DFT results

- monoclinic LaYO4 (Cm): HSE06 magnetic moment per atom 0.00 Bohr magnetons per atom
- cubic SnZn26S27 (F-43m): r2SCANh magnetic moment per atom 0.00 Bohr magnetons per atom
- orthorhombic Ti2HfN (Cmmm): r2SCAN magnetic moment per atom 0.00 Bohr magnetons per atom
- Sc3Al2B2 (Cmmm): r2SCAN+rVV10 (remark: the magnetic order is undecided) magnetic moment per atom 0.00 Bohr magnetons per atom
- α-vanadium hemicarbide: r2SCAN magnetic moment per atom 0.00 Bohr magnetons per atom
- monoclinic NiY15Ge16O56 (Cm): r2SCAN magnetic moment per atom 0.01 Bohr magnetons per atom
- orthorhombic Sn4Ag4Ba3 (Immm): r2SCAN+rVV10 magnetic moment per atom 0.00 Bohr magnetons per atom
- monoclinic Ge2SbTe4 (C2/m): r2SCAN+rVV10 magnetic moment per atom 0.00 Bohr magnetons per atom
- monoclinic WV8In7O28 (C2): r2SCAN (remark: the magnetic order is undecided) magnetic moment per atom 0.25 Bohr magnetons per atom
- tetragonal Al4CuPd2 (P4/mmm): r2SCAN magnetic moment per atom 0.00 Bohr magnetons per atom
- trigonal Al15WC8 (P3m1): r2SCAN magnetic moment per atom 0.00 Bohr magnetons per atom
- tetragonal Mo4Ta3 (I4/mmm): r2SCAN magnetic moment per atom 0.00 Bohr magnetons per atom
- monoclinic SrSb2S4 (P21/c): r2SCAN+rVV10 magnetic moment per atom 0.00 Bohr magnetons per atom
- monoclinic MnW15B16 (C2): r2SCAN magnetic moment per atom 0.00 Bohr magnetons per atom
- orthorhombic lanthanum orthochromite (LaCrO3) (Pnma): r2SCAN+rVV10 magnetic moment per atom 0.00 Bohr magnetons per atom
- CuGaSe2 (P-4m2): HSE06 magnetic moment per atom 0.00 Bohr magnetons per atom